- thortveitite-type YPS: revPBE calculated largest energy gap near the Fermi level 5.068 eV, calculated ε(lowest unoccupied) − ε(highest occupied) 5.068 eV